Simulation summary

| Crystal | Space group | Theory | V/N [Å³/atom] |
|---|---|---|---|
| Ca₃CdO₄ | Pm-3m, No. 221 | r2SCAN | 13.6 |